[r2SCAN+rVV10] HfO₂ (monoclinic, P21/c), coherent with the (111) plane of the polar phase at +1% biaxial strain, in its own most stable orientation (remark: not checked against measurements): energy relative to the polar Pca21 film = 25.1 meV per formula unit
[r2SCAN] antipolar orthorhombic (Pbca) ZrO2 with Y on 6.25% of the cation sites and Nb on 6.25% of the cation sites, clamped to the polar phase's (001) plane at 0% biaxial strain, in its own lowest orientation, one quasi-random Zr28Y2Nb2O64 cell (remark: not checked against measurements): energy relative to the polar Pca21 film = -7.2 meV per formula unit
[PBEsol] antipolar Pbca phase of Hf₀.₅Zr₀.₅O₂ with Al substituted on 6.25% of the cation sites and 1.56% of the O sites vacant for charge compensation, lattice-matched to the polar phase's (111) plane under -1% biaxial strain, own minimum-energy orientation, cation disorder from a single Hf₁₅Zr₁₅Al₂O₆₃ SQS (remark: not checked against measurements): energy relative to the polar Pca21 film = -0.5 meV per formula unit
[PBEsol] monoclinic P21/c HfO₂ with 3.12% cation-site Sr doping and 1.56% of O sites vacant for charge compensation, lattice-matched to the polar phase's (111) plane under -1% biaxial strain, own minimum-energy orientation, cation disorder from a single Hf₃₁SrO₆₃ SQS (remark: not checked against measurements; the monoclinic phase is strongly distorted): energy relative to the polar Pca21 film = 28.7 meV per formula unit